Simulation summary

| crystal | case | functional | remark | result |
|---|---|---|---|---|
| regular Si-Si bond with added 2 F near the interface of SiO2 on Si(001) | a-SiO₂ side of interface 2, d = 0.2 Å | HISS | one site in one model; not checked against measurements | ΔE_pass (molecular F₂ reference, EF at Si midgap, negative if exothermic) -7.70 eV; passivation reaction energy (negative if exothermic) from 2 HF, releasing H2 (Fermi level at mid-gap of Si) -1.62 eV |
| V_O–F complex near the a-SiO₂/a-InGaZnO₄ interface | a-SiO₂ side of interface 1, d = 5.6 Å | r2SCAN meta-GGA | one site in one model; not checked against measurements | DFT reaction energy of passivation against F₂ molecules, EF at mid-gap in amorphous InGaZnO₄ (negative values exothermic) -4.54 eV; energy change on passivation from HF, evolving 1/2 H₂, with the Fermi level at midgap of amorphous InGaZnO₄ (exothermic < 0) -1.72 eV |
| an O vacancy with added F near the interface of amorphous Al2O3 on amorphous InGaZnO4 | 0.7 Å into the amorphous InGaZnO4 from interface 2 | HISS | one site in one model; a lower structure may be missing; not checked against measurements | DFT reaction energy of passivation against F₂ molecules, EF at mid-gap in amorphous InGaZnO₄ (negative values exothermic) -3.90 eV; energy change on passivation from HF, evolving 1/2 H₂, with the Fermi level at midgap of amorphous InGaZnO₄ (exothermic < 0) -0.86 eV |